Computed values

Compound	Space group	System	Theory	Remark	Result
Rb$_6$Cr$_2$Se$_7$	C2, monoclinic	-	r2SCAN+rVV10	-	formation energy -1.04 eV per atom
K$_3$Gd$_3$O$_5$NH	C2/m, monoclinic	-	r²SCAN	the magnetic order is undecided	largest atomic moment 6.89 μB; magnetisation 0.00 T; lead of parallel spins over the best other order -4 meV per magnetic atom
Lu$_{17}$Al$_{15}$O$_{48}$	P$\bar{1}$, triclinic	-	HSE06	-	calculated band gap 7.43 eV
KCu$_7$Mn$_4$Ge$_4$Se$_{16}$	P1, triclinic	-	HSE06	-	volume 23.6 Å³ per atom
GeW$_9$O$_{30}$	P$\bar{1}$, triclinic	-	r2SCAN+U	-	formation energy -2.05 eV per atom
Ba$_5$In$_3$HfTa$_3$O$_{18}$	P1, triclinic	-	G0W0 from r2SCAN (with r2SCAN's spin-orbit coupling added)	-	calculated least direct gap by G0W0 with spin-orbit coupling 4.80 eV; calculated excess of the least direct gap over the band gap by G0W0 with spin-orbit coupling 0.15 eV
(11$\bar{2}$0) LaMgNTe surface	R3m, rhombohedral	-	r²SCAN	-	adsorption energy of whole H2 in r2SCAN -0.10 eV
Na4P2Se6	P-1	-	r2SCAN+rVV10	-	energy above competing phases 19 meV/atom
Mg3HfSn4I18	C2	(001) surface	r²SCAN	-	ionization potential 5.90 eV
Ca2Hf7O16	R-3	-	HSE06	-	calculated least direct gap 6.01 eV; calculated band gap with spin-orbit coupling 5.98 eV
PdGe7V8O32	Fmm2	-	r2SCAN+U	-	volume 9.6 Å³ per atom
BYF	C2/m, monoclinic	-	r2SCAN+rVV10	-	bulk modulus 93 GPa
GdO	P3m1	-	r2SCAN+rVV10	-	bulk modulus 99 GPa
Mg$_7$Nb$_{18}$O$_{36}$	P$\bar{3}$m1, trigonal	-	r²SCAN	-	formation energy -2.66 eV per atom
CsY$_{36}$N$_{36}$	P4/mmm, tetragonal	-	r2SCAN+rVV10	-	formation energy -1.91 eV per atom
(221) SrZn$_{12}$ surface	Fm$\bar{3}$c, cubic	-	r²SCAN	-	work function 3.91 eV
Li$_9$Ir$_8$Al$_{19}$	P$\bar{3}$1m, trigonal	-	r²SCAN	-	net magnetic moment 0.00 μB per atom
Nb$_{10}$ZnAl$_4$	P4$_2$/mnm, tetragonal	-	r2SCAN, with the LDA for the positron	-	positron lifetime in the perfect crystal 128 ps
PbHg$_{10}$TcTe$_4$S$_8$	P1, triclinic	-	r2SCAN+rVV10	-	density 7.52 g/cm³; energy above competing phases 160 meV/atom; cohesive energy 2.30 eV/atom; states at Fermi level 0.20 per eV per atom
(211) Os$_3$Ge$_3$As$_4$ surface	Im$\bar{3}$m, cubic	-	r²SCAN	on (211), next to Os	energy of H2's fragments side by side in r2SCAN -0.76 eV
Sr2Zr3N5	P63/mmc	-	r²SCAN	-	density 6.10 g/cm³; energy above competing phases 68 meV/atom; cohesive energy 6.04 eV/atom; states at Fermi level 0.20 per eV per atom
MgZn3O4	P63mc	-	r²SCAN	-	density 4.99 g/cm³; energy above competing phases 25 meV/atom; cohesive energy 4.11 eV/atom
CaTh$_2$Sb$_3$	Immm, orthorhombic	-	r²SCAN	-	bulk modulus 65 GPa
InGeAsO6	P312	(2-1-12) surface	r2SCAN+rVV10	about 0.7 eV less on a face of like energy	semilocal ionisation energy 8.38 eV; semilocal electron affinity 5.61 eV
HgBe2Te3	Cc	-	r2SCAN+rVV10	-	binding energy of a hydrogen-like donor 44.2 meV; orbital radius of a hydrogen-like donor 13.5 Å; static permittivity that screens a point charge 11.9
MgCuGa2	Cmcm	-	r²SCAN	-	density 5.93 g/cm³; energy above competing phases -10 meV/atom; cohesive energy 3.01 eV/atom; states at Fermi level 0.19 per eV per atom
Na$_2$TlPt$_3$Ir$_3$B$_7$N$_7$Te$_{12}$	P3, trigonal	-	r2SCAN+rVV10	-	net magnetic moment 0.00 μB per atom
(001) ScTiN$_2$ surface	P4/nmm, tetragonal	slab: large	r²SCAN	-	adsorption energy of H by r2SCAN 0.35 eV
Mn4GeSi	P4mm	-	r²SCAN	-	volume 14.2 Å³ per atom
vanadyl arsenate	P4/n, tetragonal	-	r2SCAN+D4	-	net magnetic moment 0.00 μB per atom
Sr$_2$Pt$_2$Al	P2$_1$/c, monoclinic	-	r²SCAN	-	bulk modulus 70 GPa
CsTb$_3$Cu$_8$Ge$_8$	P4/mmm, tetragonal	-	r²SCAN	-	formation energy -0.39 eV per atom